First-principles data

the reaction MoBr4* + B* → MoBr3* + BBr* on Mo(110); optB88-vdW//rev-vdW-DF2 (remark: the same calculation in rev-vdW-DF2 missed its lab check; only an estimate, as no saddle converged; a reactant or product has no intact minimum; further bonds break past the saddle); activation barrier from the separately adsorbed reactants 0.88 eV
the reaction CH3NCH2O* + O* → CH3NCHO* + OH* on Cu(111); RPBE//rev-vdW-DF2; activation barrier from the separately adsorbed reactants 0.71 eV
elementary step ScHCl2* + H* → ScCl2* + H2* on Al/Sc-terminated Al3Sc(111); rev-vdW-DF2 (remark: this method missed its lab check; the saddle is only one stage's, and another may be higher; DFT didn't follow the whole path); activation barrier from the separately adsorbed reactants 0.87 eV
conversion of MoCl4* and H* into MoCl3* and HCl* over the silicon-terminated (10-11) facet of hexagonal MoSi2; optB88-vdW//rev-vdW-DF2 (remark: the same calculation in rev-vdW-DF2 missed its lab check; the surface itself rearranges; the saddle is only one stage's, and another may be higher; DFT didn't follow the whole path); activation barrier from the separately adsorbed reactants 1.20 eV
CH3C(C)CHC(CH)CH3* + O* → CH3C(C)CHC(C)CH3* + OH* on Ru(0001); rev-vdW-DF2 (remark: this method missed its lab check); activation barrier from the separately adsorbed reactants 1.40 eV
MoO(NH)Cl4_ads + H_ads → MoO(NH)Cl3_ads + HCl_ads on Mo2N(001) (β phase, Mo/N-terminated); optB88-vdW//rev-vdW-DF2 (remark: the same calculation in rev-vdW-DF2 missed its lab check; a much lower path may exist; only an estimate, as no saddle converged; further bonds break past the saddle); activation barrier from the separately adsorbed reactants 2.44 eV
surface step TiF4* + SiCl3* → TiF3* + SiCl3F* on the silicon-terminated (111) face of C54 TiSi2; optB88-vdW//rev-vdW-DF2 (remark: the same calculation in rev-vdW-DF2 missed its lab check; a lower path, on which other bonds change too, may exist; further bonds break past the saddle); activation barrier from the separately adsorbed reactants 1.28 eV
CH3CH2OH* + O* → CH3CH2O* + OH* on W(110); rev-vdW-DF2 (remark: this method missed its lab check; a lower minimum lies just before the saddle); activation barrier from the separately adsorbed reactants 0.27 eV